| compound | space group | theory | theoretical least direct gap [eV] | theoretical band gap with spin-orbit coupling [eV] |
|---|---|---|---|---|
| NaAlAs2O7 | P21/c | HSE06 | 5.22 | 5.20 |
| orthorhombic Na2HgNiF7 | Imma, #74 | HSE06 | 3.34 | 3.27 |